Calculated properties

Calculations on CoFe3In3SnO12 [Cmc2_1] with r²SCAN+U yield an average volume per atom of 11.8 Å³/atom.
Calculations on the Ti-Co-Ir compound Ti4CoIr [Cmmm] with DFT-r2SCAN yield a theoretical E_gap of 0.00 eV.
With r²SCAN+rVV10, we obtain for Th2TeS [P6_3/mmc] an energy above the lowest-energy combination of other phases of 36 meV per atom and a total density of states (TDOS) at EF of 0.87 per eV per atom.
Calculations on the V-Co-Ir compound VCo2Ir [P4/mmm] with DFT-r2SCAN yield a B0 of 229 GPa.
Calculations on barium silver arsenide (BaAgAs) [P6_3/mmc] with HSEsol yield a theoretical E_gap of 0.67 eV.
Calculations on HfGeAs2 [Cmcm] with r²SCAN+rVV10 yield a mass density of 8.32 g/cm3, an energy above the lowest-energy combination of other phases of 51 meV per atom, a cohesive energy per atom of 4.82 eV/atom and a total density of states (TDOS) at EF of 0.22 per eV per atom.
Calculations on Mg3BiAs2P [P-3m1] with r²SCAN+rVV10 yield an average volume per atom of 22.8 Å³/atom.
With DFT-r2SCAN, we obtain for TaFe2Rh [F-43m] a mass density of 11.76 g/cm3, an energy above the lowest-energy combination of other phases of 105 meV per atom, a cohesive energy per atom of 5.85 eV/atom and a total density of states (TDOS) at EF of 0.69 per eV per atom.
Calculations on Sr2CaAlWN5 [P1] with DFT-r2SCAN yield an E_f of -1.18 eV/atom.
With DFT-r2SCAN, we obtain for Ba3SrTa2Mo2O12 [Pn-3m] an E_f of -2.98 eV/atom.
Calculations on the Ca-W-Al compound Ca2WAl [Pmma] with DFT-r2SCAN (remark: the magnetic order is undecided) yield a maximum on-site magnetic moment of 0.03 Bohr magnetons, a magnetization of 0.01 T and an absolute DOS spin polarization at EF of 4 %.
With r²SCAN+U, we obtain for Li12FeCr3Ti4O20 [Pm] a modulus of elasticity in shear of 78 GPa and a tensile modulus of 192 GPa.
Calculations on tantalum molybdenum carbide (TaMo2C2) [Pnma] with DFT-r2SCAN yield a mass density of 11.04 g/cm3, an energy above the lowest-energy combination of other phases of 24 meV per atom, a cohesive energy per atom of 7.22 eV/atom and a total density of states (TDOS) at EF of 0.38 per eV per atom.
Calculations on manganese gallium germanide (Mn2GaGe) [I4/mmm] with DFT-r2SCAN yield an average volume per atom of 14.8 Å³/atom.
Calculations on chromium tungsten oxide (Cr2W2O9) [R-3c] with DFT-r2SCAN yield a net spin moment of 0.00 μB per atom.
Calculations on the (111) surface of Mn2TiGe [Fm-3m] with r²SCAN+rVV10 yield a surface energy of 2.10 J/m2.